r²SCAN run on Mn-for-Si substitutional defect at the coincidence heterointerface between C54 TiSi₂(001) and Ta-terminated WC-type TaN(0001), most stable site, one solute atom per 1.38 nm², matched at 7:19 surface cells, rotated by 4.2°, TaN strained by -1.2% and -1.8%, with a the shortest axis and c the longest (remark: an idealized interface, with no sites tried inside the TaN; the host has moments that may be an artifact) finished: distance from the Mn solute to the nearest Si atom = 2.30 Å, distance from the Mn solute to the nearest Ti atom = 2.58 Å, distance from the Mn solute to the nearest Ta atom = 2.78 Å, Bader charge on the Mn solute atom = -0.19 e, Hirshfeld magnetic moment of the manganese solute = 1.87 μB, Voronoi cell volume of the Mn solute = 13.2 Å³
RPBE//rev-vdW-DF2 run on reaction Al(hfac)* → Al* + hfac* on Cu(111), hfac: hexafluoroacetylacetonate (remark: the top lies below the separated reactants or products) finished: activation energy from the adsorbed reactant = 2.68 eV
HSE06 on r2SCAN geometries run on a-InGaZnO₄ at a low density of 5.53 g/cm³, O atom (bonded to 2 In and 1 Ga; 3.61 Å from the defect) at interstitial H (charge +1; as a hydroxyl; nearest metals In at 2.5 Å, In at 2.6 Å, Ga at 2.9 Å, In at 3.2 Å and In at 3.5 Å) (remark: such values missed their lab check; a learned potential made the glass) finished: nuclear quadrupole coupling constant C_Q of ¹⁷O = 4.87 MHz
r²SCAN run on Hf₀.₅Zr₀.₅O₂ in the tetragonal P42/nmc phase with 3.12% yttrium and 3.12% phosphorus substitution on the cation sublattice, stress-free, one quasi-random Hf15Zr15YPO64 cell (remark: the same calculation in r2SCAN+rVV10 missed its lab check) finished: ΔE vs. Pca2_1 = -21.2 meV per formula unit
r2SCAN on r2SCAN+rVV10 geometries run on amorphous SiO2 of low density, one NO molecule, at one cell's bottleneck, centred 2.93 Å from the nearest atom of the undisturbed glass, closest contact N to O 2.95 Å (remark: not checked against measurements; the glass is a bond-switching model; the search can miss sites where the gas takes an electron or reacts; what the saddle joins is unconfirmed; the top is approximate, as no saddle converged) finished: permeation barrier (highest point on the lowest-barrier path through the glass, relative to the free gas) = -0.03 eV, Ea for diffusion (highest transition state on the easiest route through the glass vs. the most stable site) = 0.10 eV
r2SCAN-D4/SMD//B3LYP-D4 with 12 explicit outer waters run on formation of [Sn(C₃H₂O₄)₂]²⁻ from [Sn(C₃H₂O₄)(H₂O)₂] and C₃H₂O₄²⁻ with release of 2 H₂O in aqueous solution, ligand, in any protonation state: malonate (remark: the same calculation in ωB97M-V/SMD missed its lab check; the method's mean absolute error on like measurements is 2.9 log units) finished: log stability constant (log₁₀ K) at 25 °C = 2.5
DD-PBE0 on HSE06 geometries run on diamond-cubic Ge [Fd3̄m], vacancy-F pair (V_Ge–Fᵢ), at the measured lattice, charge -1, spin 1, about Cs symmetry, nucleus: Ge with 4 Ge at 2.45 to 2.47 Å, 4.17 Å from the atom with the most spin, mean of 2 alike (remark: the ground state is unsure; probably depends on the cell's size) finished: atomic spin population (Voronoi partitioning) = 0.034 electrons
r2SCAN+rVV10 run on self-supporting (101)-cut sheet of tetragonal anatase (I41/amd) TiO₂ made up of 4 layers of cations, 2×1 cell, with 1 × (3 O replaced by 2 N) on each face per 39 Å² cell (remark: not checked against measurements) finished: E_surf (mean of both faces, relative to the crystal and free NH3 and H2O at 0 K) = 2.97 J/m^2, energy of the substituted film plus released H₂O minus that of the bare film plus consumed NH₃, per 3 O replaced by 2 N = 5.145 eV, vacuum-level difference ΔE_vac between the two sides (absolute value) = 0.00 eV, IP − IP_bare (each from the bulk valence band edge and averaged over both faces) = -0.96 eV